Computed values

Ca5Au2Ga2 (Cmce)
functional: DFT-r2SCAN
⟨q$_{Bader}$⟩(Ca): 1.35 e
⟨q$_{Bader}$⟩(Au): -1.72 e
⟨q$_{Bader}$⟩(Ga): -1.65 e

O$_{8}$RaSi$_{2}$U (Cmcm, No. 63)
functional: DFT-r2SCAN
principal EFG component V$_{zz}$ at the Ra site: 14.4 ×10²¹ V/m²
η of the EFG at Ra: 0.62
principal EFG component V$_{zz}$ at the U site: 84.9 ×10²¹ V/m²
η of the EFG at U: 0.15
principal EFG component V$_{zz}$ at the Si site: 1.46 ×10²¹ V/m²
η of the EFG at Si: 0.52

As$_{2}$NbSi$_{2}$V (P4mm, No. 99)
functional: DFT-r2SCAN
bare conduction-electron plasma energy E$_{p}$: 2.04 eV
lowest plasmon energy ħω_pl: 20.51 eV
solar absorptance α$_{s}$ (opaque): 50 %
VLT (10 nm film): 17 %
width of the energy range where the principal components of Re ε differ in sign: 0.00 eV
interband ε$_{2}$ averaged over 800–2500 nm: 18

AsAuSc$_{4}$Se$_{2}$ (P2/m, No. 10)
functional: DFT-r2SCAN
intraband plasma frequency: 2.80 eV
RMS Fermi velocity: 3.34 ×10⁵ m/s
λ × ρ$_{0}$: 22.2 ×10⁻¹⁶ Ω m²
minimum unscreened plasma frequency: 2.68 eV
max. plasma freq.: 2.88 eV
resistivity–mean free path product along the best axis: 21.2 ×10⁻¹⁶ Ω m²